crystal, symmetry, method, remark, mixing energy relative to Ba2ZrTiO6 and Sr2ZrTiO6 in the Fm-3m structure [meV per atom]
BaSrZrTiO6, F-43m, SevenNet-l3i5+D3(BJ) (machine-learned potential), doubtful: the cell and its end members may not have kept one structure, 4.294